[rev-vdW-DF2] SiHF/Ir(211) (remark: some starts fell apart, so it may be short-lived): net Bader charge on the adsorbate = 0.66 e, work function change on adsorption (one adsorbate per 1.09 nm²) = 0.29 eV, highest harmonic wavenumber of the adsorbate = 2108 cm-1
[RPBE on r2SCAN geometries] NiAl in Pm-3m, #221, titanium dopant on a nickel site (remark: not checked against measurements): solution energy (against bulk Ti and bulk Ni) = 1.76 eV
[DFT-HSE06] monoclinic (P21/c) Hf0.5Zr0.5O2 with Y on 6.25% of the cation sites, Ga on 6.25% of the cation sites and compensating vacancies on 3.12% of the O sites, stress-free, one quasi-random Hf14Zr14Y2Ga2O62 cell: mean static permittivity (at fixed strain) = 18.1, lowest principal static permittivity (at fixed strain) = 15.7, middle principal static permittivity (at fixed strain) = 18.9, highest principal static permittivity (at fixed strain) = 19.8
[ωB97X-D3(BJ)] gaseous GaFBr2⁻, doublet, anion of: dibromofluorogallium: Hirshfeld charge on the Ga atom = 0.16 e, Hirshfeld charge on the F atom = -0.40 e, Hirshfeld charge on each Br atom = -0.38 e, Hirshfeld spin population on the Ga atom = 0.68, Hirshfeld spin population on the F atom = 0.06, Hirshfeld spin population on each Br atom = 0.13
[r2SCAN+rVV10] clean (0001) facet of Ru, reaction C5H14NSi* + H2O → SiMe3(NMe2) + OH* at a full inhibitor layer of (dimethylamino)trimethylsilane (bound by SiMe3(NMe2) → SiC5H14N* + ½ H2; 1.9 per nm²), cell footprint 1.57 nm²: H-C distance at the transition state (a bond that the reaction forms) = 1.37 Å, O-H distance at the transition state (a bond that the reaction breaks) = 1.30 Å, C-Ru distance at the transition state (a bond that the reaction breaks, shortest of 3) = 2.44 Å, C-Ru distance at the transition state (a bond that the reaction breaks, longest of 3) = 3.33 Å, N-Ru distance at the transition state (a bond that the reaction breaks) = 2.33 Å, lower bound on the transition state's imaginary frequency = 1351 cm-1
[harmonic transition-state theory on rev-vdW-DF2] CH3CH(CH3)O(ads) → CH3C(CH3)O(ads) + H(ads) on the Ni(111) surface (remark: this method missed its lab check on barriers): log10 of the forward rate constant in s⁻¹ (200 °C) = 5.7, log10 of the forward rate constant in s⁻¹ (300 °C) = 7.0, log10 of the forward rate constant in s⁻¹ (400 °C) = 7.9, log10 of the backward rate constant in s⁻¹ (300 °C, per site at unit coverages) = 8.1
[r2SCAN+rVV10//rev-vdW-DF2] CH3CNHCH3(ads) → CH3CNHCH2(ads) + H(ads) on the Rh(111) surface (remark: not checked against measurements; the slab's lower magnetic state isn't used): reaction energy (each species adsorbed separately) = -0.05 eV
[transition-state theory on r2SCAN+rVV10] amorphous Ta2O5 with 4.7 OH per nm², reaction SiMe3(NMe2) → SiC5H15N(H)* (in which the surface's O-H bond parts, with what it took from the surface in brackets; SiMe3(NMe2) = (dimethylamino)trimethylsilane), 1.27 nm² cell, gas at 10 Pa (remark: this method missed its lab check on sticking probabilities; no saddle was found; one patch of a glass that a learned potential made; the product can fall back, so it assumes a further step that takes 1 s; the slab has a lower form): log10 of the net rate per site in s⁻¹, ignoring competing reactions (150 °C) = 0.8, log10 of the net rate per site in s⁻¹, ignoring competing reactions (250 °C) = -2.1, log10 of the net rate per site in s⁻¹, ignoring competing reactions (350 °C) = -4.1, log10 of the net rate per site in s⁻¹, ignoring competing reactions (450 °C) = -5.5
[ωB97M-V//r2SCAN+rVV10] (100)-(2×1) Si0.5Ge0.5 with one H on each dimer atom, etch step (*Ge)Ge(OH)3 + H2O(g) → *GeH + Ge(OH)4(g) (H2O breaking the last Ge-Ge back bond; once the site has reacted with 2 H2O), simulation cell with a 1.22 nm² cross-section parallel to the surface (remark: not checked against measurements; one random arrangement of the alloy): adsorption energy before reaction (negative if bound) = -0.44 eV, reaction energy (from the separated reactants to the separated products) = 0.26 eV, reaction energy (from the separated reactants to the adsorbed products, before desorption) = -0.29 eV, desorption energy of the gaseous product = 0.55 eV
[r2SCAN+rVV10] 8-formula-unit anatase TiO2 cell containing 1 Zn_Ti and 2 F_O, lowest-energy config. found, stress = 0, SG P-42m (remark: not checked against measurements): mean bond length of Ti = 1.938 Å, effective coordination number of Ti = 5.9, mean bond length of Zn = 2.047 Å, effective coordination number of Zn = 5.5
[ωB97M-V/SMD//B3LYP-D4] the aqueous cleavage of the Si-H bond of Si(GeH3)2F-H (a cluster model of SiGe) by OH⁻, 3 further explicit waters, etchant at 1 mol/L, associative path (remark: this method missed its lab check): Gibbs energy of the reactant complex relative to the separated reactants (25 °C) = 37.3 kJ/mol, Gibbs energy of the intermediate relative to the separated reactants (adduct, 25 °C) = -26.4 kJ/mol, Gibbs energy of the second transition state relative to the separated reactants (Si-H breaks and 2 H transfers, 25 °C) = 36.5 kJ/mol, Gibbs energy of the product complex relative to the separated reactants (25 °C) = -95.3 kJ/mol
[DD-PBE0 on HSE06 geometries] α-quartz SiO2, nitrogen–nitrogen defect pair (N_O–N_O), charge +1, spin 1/2, about C1 symmetry, nucleus: O with 2 Si at 1.59 to 1.64 Å, 3.59 Å from the atom with the most spin: isotropic ¹⁷O hyperfine coupling a = -12.8 MHz, axial ¹⁷O hyperfine coupling b (A∥ = a + 2b) = -1.85 MHz, quadrupole coupling eQVzz/h of ¹⁷O = -5.70 MHz, net spin on the atom (in its Voronoi cell) = 0.011 electrons